{"formula": "NiZrSnS3", "sg": "P21/m", "xc": "r2SCAN+rVV10 shifted to the HSE06 gap", "RI at 589 nm (vibration direction 14° from a)": 3.67, "b-axis refractive index at 589 nm": 4.35, "principal refractive index at 589 nm (axis inclined 31° to c)": 5.21}
{"formula": "KNaPt(CN)4·3H2O", "sg": "No. 9", "xc": "r2SCAN+rVV10 shifted to the HSE06 gap", "index of refraction along c at a wavelength of 589 nm": 1.54, "RI (589 nm, ⊥ bc plane)": 1.80, "b-axis refractive index at 589 nm": 1.80}
{"formula": "C15H11BF2N2", "sg": "No. 15", "xc": "r2SCAN+rVV10 shifted to the HSE06 gap", "principal refractive index at 589 nm (axis inclined 16° to c)": 1.65, "b-axis refractive index at 589 nm": 2.08, "RI at 589 nm (vibration direction 28° from a)": 3.34}
{"formula": "KAlTe2", "sg": "No. 15", "xc": "r2SCAN+rVV10 shifted to the HSE06 gap", "refractive index n for 589 nm light polarised normal to (001)": 2.41, "a-axis refractive index at 589 nm": 2.47, "b-axis refractive index at 589 nm": 2.47}
{"formula": "MnBC5O5Cl2", "sg": "No. 43", "xc": "r2SCAN+U+rVV10 shifted to the HSE06 gap", "a-axis refractive index at 589 nm": 1.81, "b-axis refractive index at 589 nm": 1.90, "index of refraction along c at a wavelength of 589 nm": 1.82}
{"formula": "Ra2PbSe3", "sg": "No. 71", "xc": "r2SCAN shifted to the HSE06 gap+SOC", "a-axis refractive index at 589 nm": 3.11, "b-axis refractive index at 589 nm": 3.98, "index of refraction along c at a wavelength of 589 nm": 2.93}
{"formula": "La2ZnMnO6", "sg": "No. 148", "xc": "r2SCAN+U shifted to the HSE06 gap", "ordinary index no at 589 nm (E ⊥ c)": 2.42, "index of refraction along c at a wavelength of 589 nm": 2.36}
{"formula": "TaVIr2Ge2", "sg": "No. 6", "xc": "r2SCAN shifted to the HSE06 gap", "principal refractive index at 589 nm (axis inclined 3° to c)": 5.65, "refractive index at 589 nm for light polarized almost perpendicular to the bc plane": 5.75, "b-axis refractive index at 589 nm": 5.94}
{"formula": "Li5Mn3Cr2O10", "sg": "No. 2", "xc": "r2SCAN+U shifted to the HSE06 gap", "RI at 589 nm (vibration direction 30° from a)": 2.16, "principal refractive index at 589 nm (axis inclined 31° to c)": 2.27, "refractive index for 589 nm light polarised at an angle of 31° to the b-axis": 2.50}
{"formula": "YBiO4", "sg": "I41/a", "xc": "r2SCAN shifted to the HSE06 gap", "ordinary index no at 589 nm (E ⊥ c)": 2.44, "index of refraction along c at a wavelength of 589 nm": 2.33}
{"formula": "C20H26FNO2", "sg": "No. 1", "xc": "r2SCAN+rVV10 shifted to the HSE06 gap", "refractive index at 589 nm nearly normal to the ac plane": 1.58, "RI at 589 nm (vibration direction 37° from a)": 1.70, "principal refractive index at 589 nm (axis inclined 22° to c)": 1.73}
{"formula": "Sr5Ca3Mn5Ti3O24", "sg": "No. 1", "xc": "r2SCAN+U shifted to the HSE06 gap", "refractive index at 589 nm for light polarized almost perpendicular to the bc plane": 2.63, "refractive index at 589 nm nearly normal to the ac plane": 2.71, "principal refractive index at 589 nm (axis inclined 5° to c)": 2.73}
{"formula": "Na3BaSr2Sb2As", "sg": "No. 38", "xc": "r2SCAN+rVV10 shifted to the HSE06 gap", "a-axis refractive index at 589 nm": 3.54, "b-axis refractive index at 589 nm": 3.75, "index of refraction along c at a wavelength of 589 nm": 3.69}
{"formula": "beta-silver mercury iodide", "xc": "r2SCAN shifted to the HSE06 gap+SOC", "ordinary index no at 589 nm (E ⊥ c)": 2.58, "index of refraction along c at a wavelength of 589 nm": 2.60}
{"formula": "SrHgCl6", "sg": "No. 2", "xc": "r2SCAN+rVV10 shifted to the HSE06 gap", "RI at 589 nm (vibration direction 45° from a)": 1.71, "refractive index for 589 nm light polarised at an angle of 41° to the b-axis": 1.85, "principal refractive index at 589 nm (axis inclined 24° to c)": 2.70}
{"formula": "BaEu2ZnO5", "sg": "No. 62", "xc": "r2SCAN shifted to the HSE06 gap", "a-axis refractive index at 589 nm": 2.18, "b-axis refractive index at 589 nm": 2.21, "index of refraction along c at a wavelength of 589 nm": 2.13}
{"formula": "LiBeInBr4", "sg": "No. 11", "xc": "r2SCAN+rVV10 shifted to the HSE06 gap", "RI at 589 nm (vibration direction 7° from a)": 2.03, "b-axis refractive index at 589 nm": 2.04, "refractive index n for 589 nm light polarised almost normal to the a–b plane": 2.10}
{"formula": "KLiSeCl6", "sg": "P312", "xc": "r2SCAN+rVV10 shifted to the HSE06 gap", "ordinary index no at 589 nm (E ⊥ c)": 2.16, "index of refraction along c at a wavelength of 589 nm": 2.12}
{"formula": "K2Ac2Ti3O10", "sg": "No. 139", "xc": "r2SCAN shifted to the HSE06 gap", "ordinary index no at 589 nm (E ⊥ c)": 2.12, "index of refraction along c at a wavelength of 589 nm": 2.16}
{"formula": "NaTlMg2Cl8", "sg": "No. 10", "xc": "r2SCAN shifted to the HSE06 gap", "principal refractive index at 589 nm (axis inclined 30° to c)": 1.88, "b-axis refractive index at 589 nm": 1.95, "RI at 589 nm (vibration direction 31° from a)": 1.96}
{"formula": "In2CrBr8", "sg": "C2/m", "xc": "r2SCAN+U+rVV10 shifted to the HSE06 gap", "b-axis refractive index at 589 nm": 1.89, "RI at 589 nm (vibration direction 42° from a)": 1.98, "principal refractive index at 589 nm (axis inclined 43° to c)": 2.02}
{"formula": "NaLi2SbBr6", "sg": "No. 146", "xc": "r2SCAN+rVV10 shifted to the HSE06 gap", "ordinary index no at 589 nm (E ⊥ c)": 2.21, "index of refraction along c at a wavelength of 589 nm": 2.17}
{"formula": "CsPb2NpO6", "sg": "No. 146", "xc": "r2SCAN shifted to the HSE06 gap", "ordinary index no at 589 nm (E ⊥ c)": 2.30, "index of refraction along c at a wavelength of 589 nm": 2.18}
{"formula": "Cs2CuF5", "sg": "No. 123", "xc": "r2SCAN shifted to the HSE06 gap", "ordinary index no at 589 nm (E ⊥ c)": 1.54, "index of refraction along c at a wavelength of 589 nm": 1.70}
{"formula": "C6H4Br2S", "sg": "P21/c", "xc": "r2SCAN+rVV10 shifted to the HSE06 gap", "b-axis refractive index at 589 nm": 1.82, "index of refraction along c at a wavelength of 589 nm": 1.93, "RI (589 nm, ⊥ bc plane)": 2.45}
{"formula": "AgHfSi2O7", "sg": "C2", "xc": "r2SCAN shifted to the HSE06 gap", "principal refractive index at 589 nm (axis inclined 37° to c)": 2.10, "b-axis refractive index at 589 nm": 2.82, "RI at 589 nm (vibration direction 50° from a)": 2.88}
{"formula": "RbNiPO4", "sg": "No. 148", "xc": "r2SCAN+U shifted to the HSE06 gap", "ordinary index no at 589 nm (E ⊥ c)": 1.66, "index of refraction along c at a wavelength of 589 nm": 1.65}
{"formula": "Tc2O3F2", "sg": "No. 2", "xc": "r2SCAN shifted to the HSE06 gap", "principal refractive index at 589 nm (axis inclined 40° to c)": 2.55, "RI at 589 nm (vibration direction 47° from a)": 2.76, "refractive index for 589 nm light polarised at an angle of 42° to the b-axis": 3.78}
{"formula": "LiSrInAs2", "sg": "No. 12", "xc": "r2SCAN+rVV10 shifted to the HSE06 gap", "b-axis refractive index at 589 nm": 3.27, "principal refractive index at 589 nm (axis inclined 36° to c)": 3.46, "RI at 589 nm (vibration direction 45° from a)": 3.68}
{"formula": "La3Hf2O4N3", "sg": "No. 44", "xc": "r2SCAN shifted to the HSE06 gap", "a-axis refractive index at 589 nm": 2.57, "b-axis refractive index at 589 nm": 2.53, "index of refraction along c at a wavelength of 589 nm": 2.39}
{"formula": "NaMgSb", "sg": "No. 129", "xc": "r2SCAN+rVV10 shifted to the HSE06 gap", "ordinary index no at 589 nm (E ⊥ c)": 3.49, "index of refraction along c at a wavelength of 589 nm": 3.32}
{"formula": "C7H4O3Pb", "sg": "P21/c", "xc": "r2SCAN+rVV10 shifted to the HSE06 gap", "principal refractive index at 589 nm (axis inclined 23° to c)": 1.89, "b-axis refractive index at 589 nm": 2.00, "RI at 589 nm (vibration direction 45° from a)": 2.08}